Q: What does PET-OMAD-S (machine-learned potential) give for fluorite-type platinum dialuminide (uniaxially strained by -2.4% along [001])?
A: The wavenumber of the lowest-lying optical phonon at the Brillouin zone centre (negative if imaginary) is 240.8 1/cm.

Q: What does GGA-PBEsol give for MnPbAl2 in I4/mmm (on the lattice of MnGaAl2)?
A: The wavenumber of the lowest-lying optical phonon at the Brillouin zone centre (negative if imaginary) is 117.7 1/cm.

Q: What does HSE give for L12 MnNi3 in Pm-3m (+0.8% biaxial strain in the (001) plane)?
A: The wavenumber of the lowest-lying optical phonon at the Brillouin zone centre (negative if imaginary) is 199.6 1/cm.

Q: What does GGA-PBEsol give for tetragonal ordered Al<sub>2</sub>CS<sub>0.5</sub>Se<sub>0.5</sub> in I-4, #82 ([100], [001] shear strain component = +3.6%)?
A: The wavenumber of the lowest-lying optical phonon at the Brillouin zone centre (negative if imaginary) is 157.1 1/cm.

Task: estimate the PET-OMAD-S (machine-learned potential) result for monoclinic ordered ScAl<sub>0.25</sub>Ga<sub>0.75</sub> in Cm, #8 (at 10 GPa).
Answer: wavenumber of the lowest-lying optical phonon at the Brillouin zone centre (negative if imaginary) -27.10 1/cm

Task: estimate the SevenNet-0 (machine-learned potential) result for orthorhombic zinc zirconate in Pnma, #62.
Answer: wavenumber of the lowest-lying optical phonon at the Brillouin zone centre (negative if imaginary) -53.83 1/cm

Task: estimate the rVV10 result for YInSe2 in R3m.
Answer: wavenumber of the lowest-lying optical phonon at the Brillouin zone centre (negative if imaginary) 45.82 1/cm

Task: estimate the MACE-MPA-0 (machine-learned potential) result for tetragonal BeCu<sub>2</sub>SnTe<sub>4</sub> in I-4, #82 (uniaxially strained by -2.4% along [100]).
Answer: wavenumber of the lowest-lying optical phonon at the Brillouin zone centre (negative if imaginary) 58.93 1/cm